DFT results

Q: What does PET-OMAD-S (machine-learned potential) give for KAlSeTe (space group I212121)?
A: The formation energy is -0.88 eV/atom.

Task: estimate the N12 result for IrP2 (space group P21/c).
Answer: formation energy -0.74 eV/atom

Q: What does DFT-PBEsol give for Zr4CN3 (space group P4/mmm)?
A: The formation energy is -1.71 eV/atom.

Task: estimate the SCAN+rVV10 result for ZrInSeS (space group R3m) (remark: doubtful: it includes the strain energy of another functional's geometry).
Answer: formation energy -1.21 eV/atom

Task: estimate the DFT-PBEsol result for Mg5Rh6Bi (space group Cmmm).
Answer: formation energy -0.42 eV/atom

Task: estimate the PET-OMAD-S (machine-learned potential) result for AgIn2AsSe2 (space group I-4m2).
Answer: formation energy -0.30 eV/atom

Task: estimate the r2SCAN+rVV10 result for BaPbVO4 (space group Cmcm) (remark: doubtful: it includes the strain energy of another functional's geometry).
Answer: formation energy -2.43 eV/atom

Q: What does rVV10 give for a two-dimensional (2D) nanosheet of Pt3Se4Te2 (space group Cm) (1L)?
A: The formation energy is -0.19 eV/atom.

Q: What does DFT (r2SCAN) give for ordered Mg0.375Zn0.625O (space group Pm) (remark: doubtful: it includes the strain energy of another functional's geometry)?
A: The formation energy is -2.13 eV/atom.

Task: estimate the DFT-PBEsol result for SrCa4Bi2O2 (space group Pmm2).
Answer: formation energy -1.82 eV/atom

Task: estimate the MACE-MPA-0 (machine-learned potential) result for Sr3InO (space group P6_3/mmc).
Answer: formation energy -1.33 eV/atom

Task: estimate the DFT (r2SCAN) result for Mg3Ir2Cu (space group Cmmm).
Answer: formation energy -0.32 eV/atom